Computed values

crystal, case, theory, remark, result
Y-doped tetragonal (P42/nmc) Hf₀.₅Zr₀.₅O₂ with Y on 12.5% of cation sites and compensating vacancies on 3.12% of O sites, "relaxed lattice parameters and positions (zero stress), one Hf₁₄Zr₁₄Y₄O₆₂ SQS, no configurational averaging", DFT (LDA), not checked against measurements, mean optical permittivity 5.23
CH₃CHCH* on Al/Ni-terminated NiAl(110), -, optB88-vdW//rev-vdW-DF2, the same calculation in rev-vdW-DF2 missed its lab check, formation energy (against CH4(g) and H2(g)) 2.81 eV
ion-pair production in the gas phase (e + SiF₂Cl₂ → SiFCl₂⁺ + F⁻ + e), -, ωB97M-V//ωB97X-D3(BJ), not checked against measurements, thermochemical threshold energy at 0 K 11.49 eV
O₂ on O/Ir(111) at an O precoverage of 5.8 atoms/nm², 1.03 nm² surface supercell, optB88-vdW//rev-vdW-DF2, the same calculation in rev-vdW-DF2 missed its lab check on clean surfaces, adsorption energy (negative if bound) -1.35 eV; change in adsorption energy from the clean surface (positive if weaker) 0.26 eV